We ran B3LYP-D4/C-PCM with no outer waters on [HfBr(OH)3(H2O)2] (solvent: water) (geometry: distorted octahedral, multiplicity: 1) and found that its O–H bond length for the most positively charged H is 0.972 angstrom, its zero-point energy is 221.9 kJ/mol and its coordination number of Hf is 6. We ran B3LYP-D4/C-PCM with no outer waters on the aqueous [Co(C4H13N3)(H2O)3]²⁺ ion (octahedral, quartet, ligand bound by 3 amine N; ligand, in any protonation state: diethylenetriamine) and found that its O–H bond length for the most positively charged H is 0.971 angstrom, its zero-point energy is 694.5 kJ/mol and its coordination number of Co is 6. When [Co(C6H5O7)(OH)(H2O)2]2− in water (distorted octahedral, quartet, ligand bound by 1 alcohol OH and 2 carboxyl O, protonated at coordinated alcohol O; ligand, in any protonation state: citrate) is calculated with B3LYP-D4/C-PCM with no outer waters, the O–H bond length for the most positively charged H is 0.971 angstrom, the zero-point energy is 468.0 kJ/mol and the coordination number of Co is 6. When aqueous [Cu(C3H2O4)2(H2O)]²⁻ (square pyramidal, doublet, ligand bound by 4 carboxyl O; ligand, in any protonation state: malonate) is calculated with B3LYP-D4/C-PCM with no outer waters, the O–H bond length for the most positively charged H is 0.970 angstrom, the zero-point energy is 346.3 kJ/mol and the coordination number of Cu is 5. When the aqueous [In(C2H3N3)(OH)(H2O)4]²⁺ ion (octahedral, singlet, ligand bound by 1 ring N, protonated at ring N; ligand, in any protonation state: 1,2,3-triazole) is calculated with B3LYP-D4/C-PCM with no outer waters, the O–H bond length for the most positively charged H is 0.973 angstrom, the zero-point energy is 452.9 kJ/mol and the coordination number of In is 6. When the [Ni(C3H5O3)(H2O)4]⁺ cation in water (octahedral, triplet, ligand bound by 1 alcohol OH and 1 carboxyl O, protonated at coordinated alcohol O; ligand, in any protonation state: L-lactate) is calculated with B3LYP-D4/C-PCM with no outer waters, the O–H bond length for the most positively charged H is 0.971 angstrom, the zero-point energy is 480.7 kJ/mol and the coordination number of Ni is 6. When the aqueous [Ga(C3H6NO3)(H2O)4]²⁺ ion (octahedral, singlet, ligand bound by 1 amine N and 1 carboxyl O, protonated at alcohol O; ligand, in any protonation state: L-serinate) is calculated with B3LYP-D4/C-PCM with no outer waters, the O–H bond length for the most positively charged H is 0.974 angstrom, the zero-point energy is 542.2 kJ/mol and the coordination number of Ga is 6. When the [AsO2(C2H3O2)(OH)]⁻ anion in water (distorted tetrahedral, singlet, ligand bound by 1 carboxyl O; ligand, in any protonation state: acetate) is calculated with B3LYP-D4/C-PCM with no outer waters, the O–H bond length for the most positively charged H is 0.974 angstrom, the zero-point energy is 184.0 kJ/mol and the coordination number of As is 4. We ran B3LYP-D4/C-PCM with no outer waters on the aqueous [Al(NO3)(H2O)5]²⁺ ion (octahedral, singlet, ligand bound by 1 O; ligand, in any protonation state: nitrate) and found that its O–H bond length for the most positively charged H is 0.973 angstrom, its zero-point energy is 377.9 kJ/mol and its coordination number of Al is 6. We ran B3LYP-D4/C-PCM with no outer waters on [Au(C2H4NO2)(H2O)] (solvent: water) (linear, singlet, ligand bound by 1 amine N; ligand, in any protonation state: glycinate) and found that its O–H bond length for the most positively charged H is 0.974 angstrom, its zero-point energy is 250.2 kJ/mol and its coordination number of Au is 2. When aqueous [ScCl(OH)(H2O)4]⁺ (octahedral, singlet) is calculated with B3LYP-D4/C-PCM with no outer waters, the O–H bond length for the most positively charged H is 0.971 angstrom, the zero-point energy is 284.8 kJ/mol and the coordination number of Sc is 6. When aqueous [Hg(NH2OH)(H2O)5]²⁺ (distorted octahedral, singlet, ligand bound by 1 amine N, protonated at O on N; ligand, in any protonation state: hydroxylamine) is calculated with B3LYP-D4/C-PCM with no outer waters, the O–H bond length for the most positively charged H is 0.973 angstrom, the zero-point energy is 425.2 kJ/mol and the coordination number of Hg is 6. We ran B3LYP-D4/C-PCM with no outer waters on the [Ag(SO4)(H2O)3]⁻ anion in water (distorted tetrahedral, singlet, ligand bound by 1 sulfuryl O; ligand, in any protonation state: sulfate) (remark: a structure keeps a stray imaginary mode) and found that its O–H bond length for the most positively charged H is 0.971 angstrom, its zero-point energy is 232.6 kJ/mol and its coordination number of Ag is 4. When the aqueous [Ti(C6H5O2)(OH)(H2O)4]²⁺ ion (octahedral, singlet, ligand bound by 1 phenolic O, protonated at phenolic O; ligand, in any protonation state: catecholate) is calculated with B3LYP-D4/C-PCM with no outer waters, the O–H bond length for the most positively charged H is 0.973 angstrom, the zero-point energy is 563.9 kJ/mol and the coordination number of Ti is 6. When the [Pt(OH)3(H2O)]⁻ anion in water (square-planar coordination, spin singlet) is calculated with B3LYP-D4/C-PCM with no outer waters, the O–H bond length for the most positively charged H is 0.973 angstrom, the zero-point energy is 166.3 kJ/mol and the coordination number of Pt is 4. When the aqueous [Sr(NH3)(H2O)8]²⁺ ion (tricapped trigonal prismatic, singlet) is calculated with B3LYP-D4/C-PCM with no outer waters, the O–H bond length for the most positively charged H is 0.970 angstrom, the zero-point energy is 587.5 kJ/mol and the coordination number of Sr is 9. When the [Cu(C5H7NO4)(H2O)]⁻ anion in water (distorted T-shaped, singlet, ligand bound by 1 amine N and 1 carboxyl O; ligand, in any protonation state: L-glutamate) is calculated with B3LYP-D4/C-PCM with no outer waters, the O–H bond length for the most positively charged H is 0.971 angstrom, the zero-point energy is 404.3 kJ/mol and the coordination number of Cu is 3. When [Cr(HO2)2(OH)(H2O)3] (solvent: water) (octahedral, quartet, ligand bound by 2 O, protonated at O ×2; ligand, in any protonation state: peroxide) is calculated with B3LYP-D4/C-PCM with no outer waters, the O–H bond length for the most positively charged H is 0.971 angstrom, the zero-point energy is 320.7 kJ/mol and the coordination number of Cr is 6. We ran B3LYP-D4/C-PCM with no outer waters on aqueous [SnCl3(H2O)3]⁺ (distorted octahedral, singlet) and found that its O–H bond length for the most positively charged H is 0.976 angstrom, its zero-point energy is 207.9 kJ/mol and its coordination number of Sn is 6. When aqueous [Cu(C2H7O7P2)(H2O)4]⁺ (octahedral, doublet, ligand bound by 1 alcohol OH and 1 phosphoryl O, protonated at coordinated alcohol O and phosphoryl O ×3; ligand, in any protonation state: 1-hydroxyethane-1,1-diphosphonate) is calculated with B3LYP-D4/C-PCM with no outer waters, the O–H bond length for the most positively charged H is 0.974 angstrom, the zero-point energy is 574.9 kJ/mol and the coordination number of Cu is 6. When the [RuO2F3(H2O)]⁻ anion in water (distorted octahedral, triplet) is calculated with B3LYP-D4/C-PCM with no outer waters, the O–H bond length for the most positively charged H is 0.972 angstrom, the zero-point energy is 96.7 kJ/mol and the coordination number of Ru is 6. We ran B3LYP-D4/C-PCM with no outer waters on the [RuF4(H2O)2]⁻ anion in water (six-coordinate octahedral, total spin 1/2) and found that its O–H bond length for the most positively charged H is 0.974 angstrom, its zero-point energy is 150.7 kJ/mol and its coordination number of Ru is 6. When aqueous [MnF3(OH)]²⁻ (tetrahedral, sextet) is calculated with B3LYP-D4/C-PCM with no outer waters, the O–H bond length for the most positively charged H is 0.967 angstrom, the zero-point energy is 38.2 kJ/mol and the coordination number of Mn is 4. We ran B3LYP-D4/C-PCM with no outer waters on the [PtCl2(OH)3(H2O)]⁻ anion in water (singlet octahedral complex) and found that its O–H bond length for the most positively charged H is 0.976 angstrom, its zero-point energy is 179.3 kJ/mol and its coordination number of Pt is 6.